Computed values

Calculations on the copper aluminum oxide Cu7Al2O10 [P-1, No. 2] with r2SCAN+U+rVV10 yield a theoretical direct gap Eg^dir of 1.53 eV.
With HSE06, we obtain for NbO(PO4) [P4/nmm, No. 129] a theoretical direct gap Eg^dir of 5.28 eV, a theoretical band gap with SOC of 4.99 eV, a ρ of 3.95 g/cc and an energy above the convex hull of competing phases of 22 meV atom⁻¹.
With HSE06, we obtain for the indium gallium telluride InGa2Te3 [C2/m, No. 12] a theoretical direct gap Eg^dir of 1.63 eV.
Calculations on Cs2CuMnSe2S2 [Fdd2, No. 43] with HSE06 yield a theoretical direct gap Eg^dir of 0.82 eV and a theoretical band gap with SOC of 0.75 eV.
With r2SCAN+D4, we obtain for AlH3SiCO3 [R-3, No. 148] a theoretical direct gap Eg^dir of 6.12 eV.
With r2SCANh, we obtain for ThAuIn [F-43m] a theoretical direct gap Eg^dir of 0.63 eV, a theoretical band gap with SOC of 0.54 eV, a ρ of 11.07 g/cc and an energy above the convex hull of competing phases of -104 meV atom⁻¹.
With HSE06, we obtain for the magnesium chromium oxide Mg3Cr2O9 [Cmcm, No. 63] a theoretical direct gap Eg^dir of 4.04 eV.
Calculations on the lutetium copper sulfide LuCuS2 [Pnma, No. 62] with HSE06 yield a theoretical direct gap Eg^dir of 2.83 eV, a ρ of 6.24 g/cc and an energy above the convex hull of competing phases of -16 meV atom⁻¹.
With HSE06, we obtain for Sc4O3N2 [Cmcm, No. 63] a theoretical direct gap Eg^dir of 2.62 eV.
With r2SCAN+U+rVV10, we obtain for Ni(NO3)2 [P21/c, No. 14] a theoretical direct gap Eg^dir of 3.36 eV.
Calculations on Ac3Si6N11 [P-421m, No. 113] with HSE06 yield a theoretical direct gap Eg^dir of 4.55 eV and a theoretical band gap with SOC of 4.39 eV.
Calculations on Al2SiO5 [Pnnm, No. 58] with HSE06 yield a theoretical direct gap Eg^dir of 6.86 eV, a ρ of 3.15 g/cc and an energy above the convex hull of competing phases of -3 meV atom⁻¹. In the lab, it shows a band gap of 9.2 eV (andalusite, 300 K, normal-incidence specular reflectance) and a density of 3.2 g/cm³ (andalusite).